Calculated properties

Pd2Ta4C3 (space group P-3m1) was studied in r2SCAN, where its volume equals 13.1 Å³/atom.